At the r2SCAN meta-GGA level, Lu6Si4O17 [P2/c] shows a DOS effective mass m_d* of the conduction band of 0.49 m₀, a N_c at 300 K of 8.7e+18 cm⁻³, an energy separation between the two lowest conduction bands of 0.94 eV, a hole eff. mass of 3.6 m₀, a density of states effective mass of holes of 7.7 m₀ and a N_V (300 K) of 5.3e+20 cm⁻³.
At the r2SCAN+U level, FrMn(HSO4)(SO4)·2H2O [P1] shows a Mn 3d orbital occupancy per atom of 5.2, a normalized first moment of the occupied Mn 3d projected density of states about the VBM of -1.83 eV, a H 1s orbital occupancy per atom of 0.4, a normalized first moment of the occupied H 1s projected density of states about the VBM of -8.27 eV, a S 3p orbital occupancy per atom of 1.2 and a normalized first moment of the occupied S 3p projected density of states about the VBM of -7.14 eV.
According to r2SCAN+rVV10, Na2PbCeBr8 [P2/m] has a Br 4p orbital occupancy per atom of 5.4 and a normalized first moment of the occupied Br 4p projected density of states about the VBM of -2.01 eV.
At the r2SCAN+rVV10 level, TlPb2LaBr8 (thallium lead lanthanum bromide) [P2/m] shows an energy above the convex hull of 91 meV atom⁻¹, an E_coh per atom of 3.43 eV per atom, a crystal density of 5.16 g/cm3 and a ΔH_f (incl. SOC) of -1.314 eV per atom.
At the r2SCAN meta-GGA level, Y2GeTaN5 [Cmc21] shows a DOS effective mass m_d* of the conduction band of 0.53 m₀, a N_c at 300 K of 9.7e+18 cm⁻³, an energy separation between the two lowest conduction bands of 1.02 eV, a hole eff. mass of 0.86 m₀, a density of states effective mass of holes of 0.90 m₀ and a N_V (300 K) of 2.2e+19 cm⁻³.
According to r2SCAN meta-GGA, LiIn5O8 (lithium indium oxide) [F-43m] has a volume of 13 Å³ per atom.
At the r2SCAN+rVV10 level, MnH2S2 [C2/m] shows a mean Bader charge on manganese atoms of 1.34 e, a mean Bader charge on hydrogen atoms of 0.00 e and a mean Bader charge on sulfur atoms of -0.67 e.
At the r2SCAN meta-GGA level, CsSb(SO4)F2 [Pna21] shows a Cs 5p orbital occupancy per atom of 6.0, a normalized first moment of the occupied Cs 5p projected density of states about the VBM of -5.41 eV, a Sb 5s orbital occupancy per atom of 1.6, a normalized first moment of the occupied Sb 5s projected density of states about the VBM of -5.17 eV, a Sb 5p orbital occupancy per atom of 1.3 and a normalized first moment of the occupied Sb 5p projected density of states about the VBM of -3.77 eV.
At the r2SCAN meta-GGA level, Mn3Rh4Al [Pmmm] shows a mean Bader charge on manganese atoms of 0.82 e, a mean Bader charge on rhodium atoms of -1.11 e and a mean Bader charge on aluminum atoms of 1.98 e.
According to r2SCAN meta-GGA, CsAlAs2O7 [P-1] has a theoretical E_g (direct) of 4.28 eV.
According to r2SCAN meta-GGA, Sr3Al2Ge4 (strontium aluminum germanide) [C2/m] has a C44 of 24.5 GPa, a C55 of 23.4 GPa, a C66 of 28.8 GPa, a C15 of -2.4 GPa, a C25 of -10.3 GPa and a C35 of -2.1 GPa.
According to r2SCAN shifted to the HSE06 gap, BaRh(SO4)2 [P-1] has a refractive index in the long-wavelength limit of 1.72, a high-frequency dielectric constant of 2.95, a real refractive index (589 nm) of 1.74, a long-wavelength birefringence of 0.061, a 589 nm birefringence of 0.065 and a ν_d of 43.